Simulation summary

According to RPBE//rev-vdW-DF2, the reaction CH3CH* → CH3* + CH* on Co/Si-terminated CoSi2(110) (remark: not checked against measurements) has a reaction energy at infinite separation of the adsorbed species of 0.26 eV.
According to optB88-vdW//rev-vdW-DF2, the reaction Ti(CH₃)* + H* → Ti* + CH₄* on Si/Ti-terminated Ti₅Si₃(0001) (remark: this method puts whole depositions too far uphill; the program warned about an electronic state) has a reaction energy at infinite separation of the adsorbed species of 1.27 eV.
According to r2SCAN+rVV10//rev-vdW-DF2, the elementary step SiHBr₃* → SiBr₃* + H* on the Si-terminated ZrSi₂(021) surface, axes c < a < b (remark: not checked against measurements) has a reaction energy at infinite separation of the adsorbed species of -1.50 eV.
At the optB88-vdW//rev-vdW-DF2 level, adsorbed Al(CH₃)ClI → adsorbed Al(CH₃)Cl + adsorbed I on θ-CuAl₂(101) with Al/Cu termination (remark: this method puts whole depositions too far uphill) shows a reaction energy at infinite separation of the adsorbed species of -0.07 eV.
At the r2SCAN+rVV10 level, the reaction O-H* + Ti(NMe2)4 → O-Ti(NMe2)3* + HNMe2 (first ligand exchange) on hydroxylated bixbyite In₂O₃(111) with 3.4×10¹⁴ cm⁻² bridging OH groups (A = 1.78 nm² per surface cell) (remark: not checked against measurements; other bonds change too) shows a reaction energy ΔE, separated reactants → separated products of -1.90 eV, a ΔE_rxn from the separated reactants to the adsorbed products, prior to desorption of -2.59 eV and a desorption energy of the volatile product of 0.69 eV.
According to optB88-vdW//rev-vdW-DF2, the reaction Al(N(CH3)2)2I* → Al(N(CH3)2)2* + I* on Al/Cu-terminated η2-CuAl(001) (axes b < c < a) (remark: this method puts whole depositions too far uphill) has a reaction energy at infinite separation of the adsorbed species of 0.02 eV.
According to rev-vdW-DF2, the reaction HCOOH* → HCO* + OH* on Ru(0001) precovered with 2.9 tmm per nm² (1.02 nm² cell, tmm: trimethylenemethane) (remark: not checked against measurements; an adsorbed state may be short-lived) has a reaction energy at infinite separation of the adsorbed species of -0.29 eV.
According to optB88-vdW//rev-vdW-DF2, the elementary step SiIOC(CH₃)(CHC(CH₃)(O))(ads) → SiOC(CH₃)(CHC(CH₃)(O))(ads) + I(ads) on NiSi(010) with Ni/Si termination, indexed with axes b < a < c (remark: not checked against measurements) has a reaction energy at infinite separation of the adsorbed species of 0.02 eV.
At the RPBE//rev-vdW-DF2 level, Al(iPr-amd)(C₂H₅)₂* → Al(C₂H₅)₂* + iPr-amd* on Al-terminated Ni₂Al₃(101̄1) (iPr-amd: N,N'-diisopropylacetamidinate) (remark: this method puts whole depositions too far uphill) shows a reaction energy at infinite separation of the adsorbed species of -1.20 eV.
At the rev-vdW-DF2 level, Al(CH₃)₃* + ZrI₄* → Al(CH₃)₃I* + ZrI₃* on the Al-terminated (110) surface of D0₂₃ ZrAl₃ (remark: this method puts whole depositions too far uphill; an adsorbate has partly split) shows a reaction energy at infinite separation of the adsorbed species of 0.76 eV.
At the rev-vdW-DF2//r2SCAN+rVV10 level, the etch step (*GeF)(*Si)2SiF + F2(g) → (*GeF)(*Si)SiF2 + *SiF (F2 breaking the Si-Si back bond) on dimerized Si₀.₅Ge₀.₅(100)-(2×1) with all dimer atoms singly capped by fluorine (reacting Si initially bonded to F (1.59 Å), Si (2.35 Å), Si (2.35 Å) and Ge (2.47 Å), breaking the 2.35 Å bond, cell area 1.22 nm²) (remark: not checked against measurements; one random arrangement of the alloy) shows a reaction energy from separated reactants to product of -6.95 eV.
At the rev-vdW-DF2//r2SCAN+rVV10 level, the reaction Mo(CO)6 → Mo(CO)5* + CO* (dissociative adsorption) on clean iridium (111) surface (A = 1.02 nm² per surface cell) (remark: not checked against measurements) shows a product energy referenced to the separated reactants, at the energetically preferred site found of -3.25 eV.